Computed values

At the DFT-PBEsol level, YSc2InN [P4/mmm] shows a resistivity at 300 K of 22.8 μΩ cm.